Simulation summary

| crystal | space group | case | theory | remark | result |
|---|---|---|---|---|---|
| C3Hf2V | #164 | - | GGA-PBEsol | - | incompressibility 271 GPa |
| tetragonal S2Si | #122 | - | DD-RSH-CAM | - | calculated energy gap 4.86 eV |
| BaF5IPb2 | #129 | (100) slab, 9.0 Å film | HSE | - | calculated energy gap 3.84 eV |
| TaNbN | P21/m | (010) surface, 9.3 Å film | HSE12 | - | E_vac − EF 3.48 eV |
| MnCu4S5 | I-4 | - | vdW-DF2 | - | average DOS within approximately ±0.2 eV of the Fermi level 0.460 states/eV per atom; spin polarization near the Fermi level 34.33 %; maximum atom-resolved spin moment 1.773 Bohr magnetons |
| Li2HfBr6 | P-31m | neutral F interstitial, 27-atom cell | optB88-vdW | - | cell spin magnetic moment 1 Bohr magnetons; maximum atom-resolved spin moment 0.479 Bohr magnetons |
| IPoSb | #12 | Sn_Sb defect, 1 in 12 | optB88-vdW | - | calculated max. energy gap near EF 0.224 eV; calculated energy gap between occupied and unoccupied states 0.000 eV |
| Ba4Mg5Y | - | (110) surface slab, about 12 Å thick (on the ordered crystal's own axes) | GGA-PBEsol | - | calculated energy gap 0.00 eV |
| GeLi4S8SiZn2 | #5 | - | GGA-PBEsol | - | ΔEf -0.97 eV/atom |
| BaY4In5 | P4/mmm | (110) surface, 10.7 Å film | GGA-PBEsol | - | E_vac − EF 3.31 eV |
| Pd3Pt5 | #123 | (110) slab, 3.9 Å film | r2SCAN+rVV10 | doubtful: it includes the strain energy of another functional's geometry | γ_surf 2.37 J m⁻² |
| GeSe4Sn | #112 | - | LDA | - | calculated max. energy gap near EF 0.456 eV; calculated energy gap between occupied and unoccupied states 0.456 eV |
| CoMoRu5 | #156 | W_Mo defect (next to 3 Co, 6 Mo and 3 Ru), 25% W | GGA-PBEsol | - | cell parameter a 2.689 angstrom; lattice parameter c 29.58 angstrom; average bond length at the dopant site (12 nearest neighbors) 2.676 angstrom; atomic volume change ΔΩ/Ω0 0.133 % |
| Ir4ScTi2V2Y | #21 | - | r²SCAN | - | polycrystalline transverse sound velocity 2.181 km/s; elastic Debye temperature θD 278.7 K |
| F6HHgLi2 | #12 | neutral V_F defect (next to 1 Hg and 2 Li), 30-atom cell | LDA | - | average DOS within approximately ±0.4 eV of the Fermi level 0.191 states/eV per atom |
| AgNaO | #67 | neutral V_Na defect, 24-atom cell | r²SCAN | - | mean outward relaxation of the nearest neighbours around the defect 0.139 angstrom; maximum change in position of a host atom 0.382 angstrom |
| V5S8 | C2/m | Nb substituting for V (site 3 of 3), 1 in 10 | optB88-vdW | doubtful: it includes the strain energy of another functional's geometry | substitutional energy -0.15 eV |
| InNb8 | #139 | (110) slab, 6.9 Å film | rMS-RPBEl | - | E_vac − EF 4.38 eV |
| As2Nb5P4Ta | #8 | neutral V_Nb defect (site 3 of 5), 36-atom cell | GGA-PBEsol | - | average DOS within approximately ±0.4 eV of the Fermi level 0.430 states/eV per atom |
| Rh5V | #65 | (010) slab, 11.2 Å film | HSE | - | average DOS within approximately ±0.2 eV of the Fermi level 0.637 states/eV per atom |
| SrPt2GaAl | I-4m2 | Ir substituting for Pt, 1 in 10 | PET-OMat-S (machine-learned potential) | - | substitutional energy 0.83 eV |
| Al2SeSi | #122 | - | LDA | - | mh* (harmonic average over directions) 0.554 mₑ |
| Ag2S3Sb | #44 | (100) slab, 9.2 Å film | LDA | - | ionisation energy 5.74 eV |
| Sr2Sn | Pnma | (001) surface, 10.0 Å film | r2SCAN+D3(BJ) | - | electron affinity χ 2.23 eV |
| Fe4GaSc | #216 | Nb_Sc defect, 1 in 4 | r²SCAN | - | average DOS within approximately ±0.4 eV of the Fermi level 0.765 states/eV per atom; spin polarization near the Fermi level -28.33 %; maximum atom-resolved spin moment 2.488 Bohr magnetons |
| AsSb2Te3Y6 | #2 | neutral V_Te defect (site 2 of 2), 36-atom cell, from the pure elements | r²SCAN | - | defect formation enthalpy ΔHf 4.12 eV |
| Al6AuPd5 | #10 | (001) slab, 6.5 Å film | HSEsol | - | calculated energy gap 0.00 eV |
| F6MgPd | #148 | (10-10) slab, 4.3 Å film | GGA-PBEsol | - | electron affinity χ 7.96 eV |
| ilmenite-type Cl3MnNa | - | (10-11) slab, 5.4 Å film | HSE | - | γ_surf 0.22 J m⁻² |
| NiPt3 | #187 | neutral Ni_Pt defect (next to 12 Pt), 36-atom cell, Pt-rich | r2SCAN+rVV10 | doubtful: it includes the strain energy of another functional's geometry | defect formation enthalpy ΔHf 0.03 eV |
| wurtzite-derived BeN2Si | - | (100) slab, 12.4 Å film | WC | - | ionisation energy 5.64 eV |
| Cd7Hg2S4Se6Zn | #8 | - | r²SCAN | - | mh* (harmonic average over directions) 0.227 mₑ; enthalpy of mixing ΔH_mix from the R3m end members HgZn4S2Se3 and HgCd4S2Se3 2.429 meV per atom |